| crystal | symmetry | case | lab value | method | remark | result |
|---|---|---|---|---|---|---|
| Pd2In3 | P-3m1 | - | a = 4.53, c = 5.5 Å (D5_13 type) | GGA-PBE | - | lattice constant a 4.603 Å; lattice constant c 5.620 Å; density 8.972 g/cm³; mean distance to the nearest neighbour 2.782 Å; shortest distance between two atoms 2.781 Å |
| SiC4 | #160 | - | - | DFT-LDA | - | computed widest gap near the Fermi level 0.743 eV; computed gap between filled and empty levels 0.743 eV |
| TaRe | #65 | substitutional Hf on the Ta site, 1 out of 16 | - | GGA-PBEsol | - | density of states within about 0.4 eV of the Fermi level 0.509 states/eV per atom |
| Mg5ZnO6 | #65 | (010) surface, d_slab = 19.0 Å | - | LAK | doubtful: it includes the strain energy of another functional's geometry | surface energy 1.0 J/m2 |
| ordered Ge0.5Si2.5N4 | #82 | neutral antisite Ge on the Si sublattice (site 2 of 2), 28-atom supercell | - | DFT-LDA | - | mean outward shift of the defect site's first shell of neighbours 0.086 Å; largest shift of a host atom 0.087 Å |
| ordered In0.25Ga0.5Al0.25P | #8 | (010) surface, d_slab = 7.9 Å | - | MACE-MPA-0 (machine-learned potential) | - | surface energy 0.7 J/m2 |
| MnRhAs | #189 | substitutional Cu on the Rh site, 16.7% Cu doping | - | GGA-PBEsol | - | lattice constant a 6.391 Å; lattice constant c 3.587 Å; mean distance from the doped site to its 4 nearest neighbours 2.429 Å; change in volume per atom -0.625 % |
| In2Si25C27 | #44 | middle one of the dopant pairs | - | HSE06 hybrid DFT | doubtful | net spin moment of the cell 2 μB |
| ordered Mg0.75Zn0.25O | #123 | substitutional Cu on the Zn site, 1 out of 4 | - | GGA-PBE | - | net spin moment of the cell 1 μB; largest spin moment on one atom 0.575 μB |
| ordered In0.5Al1.5O3 | #146 | - | - | HSE06@PBE | - | computed widest gap near the Fermi level 5.474 eV; computed gap between filled and empty levels 5.474 eV |
| silver | #12 | - | - | DFT-LDA | - | density of states within about 0.4 eV of the Fermi level 0.271 states/eV per atom |
| NiCu2Li | #123 | substitutional Ga on the Li site, 1 out of 8 | - | PET-OMat-S (machine-learned potential) | - | substitution energy -0.8 eV |
| HfPtSi | F-43m | (110) surface, 8.6 Å film | - | GGA-PBE | doubtful: the gap is so narrow that the bands may be crossed or inverted | computed band gap 0.1 eV |
| Ru2Ir | - | (0001)-oriented film, ~13 Å thick ({111} of the parent cubic lattice), outermost Ru replaced by Fe | - | GGA-PBEsol | - | magnetic moment 0.9 μB/atom |
| RbK2AgCr2O8 | #164 | - | - | vdW-DF-cx | - | formation energy -2.0 eV/atom |
| TaSiAs | #129 | substitutional Ga on the Si site, 1 out of 8 | - | GGA-PBEsol | - | density of states within about 0.4 eV of the Fermi level 0.241 states/eV per atom |